First-principles data

| crystal | symmetry | system | method | remark | result |
|---|---|---|---|---|---|
| bare Mo(110) versus amorphous Si3N4 with 4.3 NH2 and 4.3 NH per nm² | - | initial uptake of MoCl5 after the inhibitor pyrrole (100 Pa; a full layer wherever it stays), precursor at 10 Pa | transition-state theory on r2SCAN+rVV10 (no better than guessing on published processes) | this method missed its lab check on sticking probabilities; first steps on ideal surfaces, not a film's selectivity; one patch of a glass that a learned potential made; the slab has a lower form; this approach missed its lab check on selectivity; uptake on Mo(110) is rough; uptake on Si3N4 is rough | log10 of the ratio of the uptake rate on Mo(110) to that on Si3N4 at 250 °C 0.0; log10 of the ratio of the uptake rate on Mo(110) to that on Si3N4 at 400 °C -0.9 |
| Σ13 (431)[-111] symmetric tilt grain boundary in rock-salt TiN | - | - | DFT-r2SCAN | not checked against measurements | W_sep 2.51 J m-2 |
| glassy ZrF4 | - | reaction Zr* + 4 F* + 2 Hacac(g) → Zr vacancy + ZrF2(acac)2(g) + 2 HF(g) at a top Zr atom (originally bonded to 6 F), 1.39 nm² cell | ωB97M-V//r2SCAN+rVV10 | r2SCAN+rVV10 missed its lab check on which materials etch; one site of one small amorphous model | overall reaction energy, normalized per atom removed 2.37 eV |
| hexagonal NbSi2 | P6_222 | randomly placed interstitial O atoms, 12.2 per 100 lattice sites | DFT-PBEsol | - | d_min(O–O) 2.31 Å; d_min(O–Nb) 2.04 Å; d_min(O–Si) 1.66 Å; d_min(Nb–Nb) 2.93 Å; d_min(Nb–Si) 2.40 Å; d_min(Si–Si) 2.35 Å |